DFT results

Within RPBE on r²SCAN+rVV10 geometries, a RuAl(110)/Pca2_1-Hf$_{0.5}$Zr$_{0.5}$O$_2$(001)/RuAl(110) heterostructure under short-circuit boundary conditions (8 cation planes thick, ordered alloy, CsCl-type RuAl strained to fit the film, abrupt single-domain model, polarization counted from cubic fluorite, with 1/2 O removed and 1/2 F added for each outermost cation at its top interface, polarized toward the top interface) (remark: not checked against measurements; includes any change in the interface's reconstruction) is found to have an energy change from the stoichiometric interface (relative to O2 and F2 at 0 K, uncorrected) of -0.28 eV per O replaced.
Within r²SCAN with semicore states, a Zn atom (bonded to 5 O at 2.03 to 2.19 Å) in amorphous In-Ga-Zn oxide (In:Ga:Zn = 1:3:2) (defect-free, quenched sample 8) (remark: such values missed their lab check; a learned potential made the glass) is found to have a ⁶⁷Zn quadrupolar coupling constant C_Q of 29.6 MHz.